formula & space group & theory & formation energy [eV per atom] \\
\hline
Sc2Ru3Fe3C2 & P-4m2 & revPBE & -0.21 \\
Ta2Si3C5 & R3m & MACE-MPA-0 (machine-learned potential) & 0.19 \\